HISS gives Cs$_{2}$IBr$_{3}$F$_{2}$ (I4mm) (remark: doubtful) a direction-averaged hole mass m$_{h}$ (harmonic mean) of 2.054 m_0.